DFT results

When trigonal InTiNbO6 in P-31c is calculated with DFT-r2SCAN, the mean Bader charge (In) is 2.07 e, the mean Bader charge (Ti) is 2.34 e, the mean Bader charge (Nb) is 2.87 e and the mean Bader charge (O) is -1.21 e.
We ran DFT-r2SCAN on TiRhPdCu in Pmmm and found that its mean Bader charge (Ti) is 1.54 e, its mean Bader charge (Rh) is -0.78 e, its mean Bader charge (Pd) is -0.71 e and its mean Bader charge (Cu) is -0.05 e.
We ran DFT-r2SCAN on tetragonal Y2PtGe2 in P4/mbm and found that its mean Bader charge (Y) is 1.56 e, its mean Bader charge (Pt) is -1.43 e and its mean Bader charge (Ge) is -0.85 e.
We ran r²SCAN+U on monoclinic RbPu(SO4)2 in P2/c and found that its mean Bader charge (Rb) is 0.92 e, its mean Bader charge (Pu) is 2.30 e, its mean Bader charge (S) is 4.07 e and its mean Bader charge (O) is -1.42 e.
When rhombohedral LaNb2Co9 in R-3m is calculated with DFT-r2SCAN, the mean Bader charge (La) is 1.30 e, the mean Bader charge (Nb) is 0.93 e and the mean Bader charge (Co) is -0.35 e.
When orthorhombic CaIrGaAl3 in Pmma is calculated with DFT-r2SCAN, the mean Bader charge (Ca) is 1.35 e, the mean Bader charge (Ir) is -4.36 e, the mean Bader charge (Ga) is -0.61 e and the mean Bader charge (Al) is 1.21 e.
When hexagonal YCd2 in P6/mmm is calculated with DFT-r2SCAN, the mean Bader charge (Y) is 1.55 e and the mean Bader charge (Cd) is -0.77 e.
We ran DFT-r2SCAN on Ag5Ge in Cmmm and found that its mean Bader charge (Ag) is 0.00 e and its mean Bader charge (Ge) is 0.00 e.
When La2BiRhO6 in P21/c is calculated with DFT-r2SCAN, the mean Bader charge (La) is 2.14 e, the mean Bader charge (Bi) is 1.86 e, the mean Bader charge (Rh) is 1.32 e and the mean Bader charge (O) is -1.24 e.
When orthorhombic Y5Sb4Te in Immm is calculated with r²SCAN+rVV10, the mean Bader charge (Y) is 1.73 e, the mean Bader charge (Sb) is -1.80 e and the mean Bader charge (Te) is -1.45 e.
When tetragonal PrNi2Sb2 in P4/nmm is calculated with DFT-r2SCAN, the mean Bader charge (Pr) is 1.56 e, the mean Bader charge (Ni) is -0.42 e and the mean Bader charge (Sb) is -0.36 e.
When monoclinic CuPdSe in C2/m is calculated with DFT-r2SCAN, the mean Bader charge (Cu) is 0.33 e, the mean Bader charge (Pd) is -0.01 e and the mean Bader charge (Se) is -0.32 e.
We ran r²SCAN+U+rVV10 on trigonal NiZrBr6 in P-31m and found that its mean Bader charge (Ni) is 0.97 e, its mean Bader charge (Zr) is 2.26 e and its mean Bader charge (Br) is -0.54 e.
We ran r²SCAN+rVV10 on rhombohedral La8Ge3Te4S in R-3m and found that its mean Bader charge (La) is 1.57 e, its mean Bader charge (Ge) is -1.90 e, its mean Bader charge (Te) is -1.33 e and its mean Bader charge (S) is -1.49 e.
We ran r²SCAN+rVV10 on trigonal RaSr2Bi2 in P-3m1 and found that its mean Bader charge (Ra) is 1.33 e, its mean Bader charge (Sr) is 1.35 e and its mean Bader charge (Bi) is -2.02 e.
We ran DFT-r2SCAN on orthorhombic Ba3Au2Zn2 in Immm and found that its mean Bader charge (Ba) is 1.16 e, its mean Bader charge (Au) is -1.40 e and its mean Bader charge (Zn) is -0.34 e.
When monoclinic KAg2IrF8 in P2/m is calculated with DFT-r2SCAN, the mean Bader charge (K) is 0.90 e, the mean Bader charge (Ag) is 1.02 e, the mean Bader charge (Ir) is 2.20 e and the mean Bader charge (F) is -0.64 e.
We ran DFT-r2SCAN on Sc2Al3Si2 in C2/m and found that its mean Bader charge (Sc) is 1.43 e, its mean Bader charge (Al) is 0.41 e and its mean Bader charge (Si) is -2.04 e.
When triclinic C20H16N2O in P-1 is calculated with r²SCAN+rVV10, the mean Bader charge (C) is 0.15 e, the mean Bader charge (H) is 0.05 e, the mean Bader charge (O) is -1.19 e and the mean Bader charge (N) is -1.32 e.
We ran r²SCAN+U+rVV10 on orthorhombic VRe2O9 in Cmc21 and found that its mean Bader charge (V) is 2.17 e, its mean Bader charge (Re) is 2.99 e and its mean Bader charge (O) is -0.90 e.
We ran DFT-r2SCAN on orthorhombic Nd6N3S4Br in Pnma and found that its mean Bader charge (Nd) is 1.91 e, its mean Bader charge (N) is -1.74 e, its mean Bader charge (S) is -1.37 e and its mean Bader charge (Br) is -0.77 e.
We ran r²SCAN+rVV10 on orthorhombic Tl2GaCl3 in Immm and found that its mean Bader charge (Tl) is 0.72 e, its mean Bader charge (Ga) is 0.74 e and its mean Bader charge (Cl) is -0.73 e.
When ScTi in Pmmn is calculated with DFT-r2SCAN, the mean Bader charge (Sc) is 0.59 e and the mean Bader charge (Ti) is -0.59 e.
We ran DFT-r2SCAN on tetragonal LiCuNp2O2Te2 in P-4m2 and found that its mean Bader charge (Li) is 0.86 e, its mean Bader charge (Cu) is 0.12 e, its mean Bader charge (Np) is 2.00 e, its mean Bader charge (O) is -1.35 e and its mean Bader charge (Te) is -1.14 e.
When Nb6ZnSn in Cmmm is calculated with DFT-r2SCAN, the mean Bader charge (Nb) is 0.29 e, the mean Bader charge (Zn) is -0.71 e and the mean Bader charge (Sn) is -1.02 e.
When tetragonal Ti2Pt9Ga in P4/mmm is calculated with DFT-r2SCAN, the mean Bader charge (Ti) is 1.71 e, the mean Bader charge (Pt) is -0.48 e and the mean Bader charge (Ga) is 0.95 e.
When rhombohedral TaCo3 in R-3m is calculated with DFT-r2SCAN, the mean Bader charge (Ta) is 1.28 e and the mean Bader charge (Co) is -0.43 e.
We ran DFT-r2SCAN on monoclinic LaPt2In2 in P21/m and found that its mean Bader charge (La) is 1.57 e, its mean Bader charge (Pt) is -1.22 e and its mean Bader charge (In) is 0.44 e.
When cubic Fe11Si5 in Pm-3m is calculated with DFT-r2SCAN, the mean Bader charge (Fe) is -0.09 e and the mean Bader charge (Si) is 0.19 e.
We ran DFT-r2SCAN on orthorhombic Cu7Zn2Ga2 in Imm2 and found that its mean Bader charge (Cu) is -0.09 e, its mean Bader charge (Zn) is 0.15 e and its mean Bader charge (Ga) is 0.15 e.
We ran r²SCAN+U on tetragonal SrCaCu2F8 in I-4 and found that its mean Bader charge (Sr) is 1.73 e, its mean Bader charge (Ca) is 1.71 e, its mean Bader charge (Cu) is 1.41 e and its mean Bader charge (F) is -0.78 e.
When tetragonal MnPt2Ag in P4/mmm is calculated with DFT-r2SCAN, the mean Bader charge (Mn) is 1.01 e, the mean Bader charge (Pt) is -0.62 e and the mean Bader charge (Ag) is 0.22 e.